DFT results

Q: What does r2SCAN+rVV10 give for Cd2Cs3Br5Cl2 (space group I4/mmm, no. 139)?
A: The electron effective mass is 0.42 m₀.

Task: estimate the r2SCAN+U result for Mn3O6H (space group Cm, no. 8).
Answer: electron effective mass 3.00 m₀

Q: What does r2SCAN give for Tb3Si2S8I (space group C2/c)?
A: The electron effective mass is 1.40 m₀.

Task: estimate the r2SCAN result for HP2-silicon(IV) sulfide.
Answer: electron effective mass 0.99 m₀

Q: What does r2SCAN give for B8O (space group Cm, no. 8)?
A: The electron effective mass is 1.10 m₀.

Task: estimate the r2SCAN+rVV10 result for Pu2AcRb3Te6 (space group C2/m, no. 12).
Answer: electron effective mass 12.00 m₀

Q: What does r2SCAN+rVV10 give for SnZnSrSe4 (space group Ama2, no. 40)?
A: The electron effective mass is 0.90 m₀.

Q: What does r2SCAN give for ThMgSe3 (space group Cmcm, no. 63)?
A: The electron effective mass is 1.20 m₀.

Task: estimate the r2SCAN+rVV10 result for C15H19NO2 (space group P-1, no. 2).
Answer: electron effective mass 12.00 m₀

Q: What does r2SCAN give for OsGdRa2O6 (space group Fm-3m, no. 225)?
A: The electron effective mass is 0.71 m₀.

Q: What does r2SCAN give for Sm3DyN4 (space group Pm-3m)?
A: The electron effective mass is 0.16 m₀.

Q: What does r2SCAN+rVV10 give for NH4Zn(NH3)PO4 (space group P21/c)?
A: The electron effective mass is 0.48 m₀.

Task: estimate the r2SCAN result for Na2AgC2O6 (space group P21/c, no. 14).
Answer: electron effective mass 6.20 m₀

Task: estimate the r2SCAN+rVV10 result for Cu2Br13 (space group P-1, no. 2).
Answer: electron effective mass 9.40 m₀

Task: estimate the r2SCAN+rVV10 result for Na3RuBr7 (space group Cm).
Answer: electron effective mass 4.20 m₀

Task: estimate the r2SCAN result for MoEuO4F (space group P21/c, no. 14).
Answer: electron effective mass 46.00 m₀

Task: estimate the r2SCAN result for GeOSe (space group Cc, no. 9).
Answer: electron effective mass 0.46 m₀

Q: What does r2SCAN give for AgSr2O2Cl (space group R-3m, no. 166)?
A: The electron effective mass is 0.74 m₀.

Q: What does r2SCAN give for Y6TcO12 (space group R-3)?
A: The electron effective mass is 5.10 m₀.

Q: What does r2SCAN+rVV10 give for BaSrBe2Cl8 (space group R-3)?
A: The electron effective mass is 0.94 m₀.

Q: What does r2SCAN give for CdNaKO2 (space group C2/c, no. 15)?
A: The electron effective mass is 0.38 m₀.

Q: What does r2SCAN+rVV10 give for C20H15FN2O2 (space group P-1, no. 2)?
A: The electron effective mass is 17.00 m₀.

Task: estimate the r2SCAN result for Ca2Si5N8 (space group Cc, no. 9).
Answer: electron effective mass 0.60 m₀

Task: estimate the r2SCAN result for SrGeP2 (space group C2/c, no. 15).
Answer: electron effective mass 0.52 m₀